Computed values

r2SCAN+rVV10 gives lone Cu adatom on a suspended 1H-MoS2 sheet, one layer thick, with a 21.8° tilt boundary of pentagons and heptagons with S-S bonds (remark: this method missed its lab check) an E_b at the lowest-energy site, relative to the free atom (positive = bound) of 3.62 eV, a transition-state energy for penetration relative to the free atom of -3.31 eV, a most favorable site energy measured from bulk copper of 0.52 eV, a transition-state energy for passing through the sheet, relative to bulk Cu of 0.82 eV, a ΔE_min (ref. adatom on pristine sheet) of -1.84 eV and a transition-state energy for passing through the sheet, relative to an adatom on the pristine sheet of -1.53 eV.

r2SCAN+rVV10 predicts that La,F-codoped polar orthorhombic ZrO2 (Pca2₁) with La on 12.5% of cation sites and F on 6.25% of anion sites (fully relaxed Zr28La4O60F4 supercell, one special quasi-random structure) has a crystal density of 6.038 g cm⁻³ and an effective polar phonon frequency of 285 cm-1.

RPBE-D3//r2SCAN+rVV10 predicts that HF on F-functionalized α-cristobalite SiO2(101) (4.9 F per nm²) (intact molecule, surface coverage 0.61 nm^-2) (remark: not checked against measurements) has a binding energy to the surface (negative if bound) of -0.16 eV.

scalar-relativistic LDA gives a pair of neutral Ar and Lu atoms in vacuum (state: lowest found, energy reference: free atoms) (remark: not checked against measurements) an interatomic potential energy U(r) at r = 3.5 Å of -0.066 eV.

DFT (r2SCAN) gives an In atom (bonded to 5 O; 2.62 Å from the defect) at interstitial H (charge -1; as a hydroxyl; nearest metals In at 2.5 Å, In at 2.5 Å, In at 2.6 Å, In at 2.8 Å and In at 2.8 Å) in In2O3 with an amorphous structure (remark: not checked against measurements; a learned potential made the glass; it may ionize in a larger cell; metals trap two of the electrons, and in HSE06 such forms are almost never as stable as charge +1; includes a lasting rearrangement of the glass; without the cell's charged background, about 0.2 eV higher per unit of positive charge; with the core hole its sign may differ) a ΔE_B(In 1s, initial state) with respect to the pristine-film In average of 0.34 eV and an initial-state contribution to the In 1s binding energy shift, referenced to the same atom with no defect present of -0.02 eV.

PBEsol + a wind-force scattering model gives a single Zr self-diffusion hop by the vacancy mechanism in zirconium silicide (Zr2Si) in #140 (migration path of 3.53 Å, initial-to-final site vector (0.18, -0.5, 0) in crystal coordinates) (remark: the same calculation in r2SCAN missed its lab check; not relaxed in its magnetic state; its sign is often wrong in transition metals) an electromigration wind-force coefficient K, Z*_wind × ρ, with j parallel to the jump vector (negative = force in the direction of electron flow) of -68 μΩ·cm.

PBEsol ΔSCF on r2SCAN+rVV10 geometries predicts that a C atom (in CH3Cl2Si; bonded to 3 H and Si) of reacted SiMeCl3 (split into CH3Cl2Si (on Ir) and Cl (on Ir)) on pristine iridium (111) substrate (at a coverage of 0.98/nm²) (remark: its lab check passed, but had no case like this; other products may be lower) has a C 1s core-electron binding energy (CEBE) from E_F on a scale anchored to one measured line of 283.59 eV.

ωB97M-V//ωB97X-D3(BJ) predicts that gas-phase dissociative attachment (e + CH2FCN → CN⁻ + CH2F) (parent molecule: fluoroacetonitrile) (remark: not checked against measurements) has a reaction threshold energy from thermochemistry at 0 K of 1.03 eV.